At the r²SCAN+U level, Al2O3 (C2/m) shows a ρ of 3.84 g/cm3. In the lab, it shows a density of 3.56 g/cm³ (θ, monoclinic).
At the r²SCAN+rVV10 level, SbSiTe₄ (No. 147) shows a ρ of 5.40 g/cm3, an energy relative to competing phases of 57 meV per atom and an E_coh per atom of 3.00 eV/atom.